Within DFT (r2SCAN), a near-interface O vacancy complexed with 2 F atoms at o-HfO₂(100)/a-SiO₂ (0.7 Å beyond interface 1, inside orthorhombic HfO₂) (remark: one site in one model; includes a wider rearrangement of the stack; not checked against measurements) is found to have a binding energy (positive if bound) relative to 2 free F atoms (charge +1 before and after) of 9.35 eV, a binding energy (positive if bound) relative to 2 free F atoms (charge 0 before and after) of 12.50 eV and a binding energy (positive if bound) relative to 2 free F atoms (Fermi level at the CBM of orthorhombic HfO2) of 12.50 eV.